Simulation summary

| Compound | Space group | System | Functional | Remark | Result |
|---|---|---|---|---|---|
| AuCu I | - | -0.8% uniaxial strain along [110] | HSE | doubtful | mean Fermi velocity 11.18 10⁵ m/s |
| neptunium | P4/nmm | +3% biaxial strain in the (001) plane, other dimensions held | r²SCAN | doubtful | mean Fermi velocity 1.936 10⁵ m/s |
| B2 AlIr | Pm-3m | -0.75% biaxial strain in the (111) plane | r2SCAN+rVV10 | doubtful | mean Fermi velocity 4.750 10⁵ m/s |
| IrRu | P-3m1 | -3% biaxial strain in the (0001) plane | vdW-DF | - | mean Fermi velocity 5.007 10⁵ m/s; energy relative to the unstrained cell 50.72 meV/atom; mean in-plane stress, positive in tension -20.16 GPa |
| AuCuInZr | F-43m | - | r²SCAN | doubtful | mean Fermi velocity 6.523 10⁵ m/s |
| L12 AgPt3 | - | - | GGA-PBEsol | - | mean Fermi velocity 4.331 10⁵ m/s |
| 3R-niobium disulphide | - | +3% uniaxial strain along [11-20] | DFT-LDA | - | mean Fermi velocity 2.527 10⁵ m/s; energy relative to the unstrained cell 7.992 meV/atom; uniaxial stress, positive in tension 4.556 GPa |
| TiRh | P4/mmm | +1.5% uniaxial strain along [001] | HSE | - | mean Fermi velocity 5.665 10⁵ m/s |